Calculated properties

We ran ωB97M-V/SMD//B3LYP-D4 on the first transition state in the aqueous cleavage of the Hf-N bond of HfF3-NHHf(OH)3 (a cluster model of the oxidised surface of a nitride of Hf) by HF with H3O⁺ (3 further explicit waters, etchant at 1 mol/L, its parts already together, a path on which the metal first binds the new group; at this point: Hf-F forms) and found that its Hf(central)–N(leaving) Wiberg index is 0.48, its IAO charge on the central Hf atom is 1.89 e, its leaving N atom charge (IAO) is -0.96 e and its Wiberg bond order of the Hf–F bond being formed is 0.08.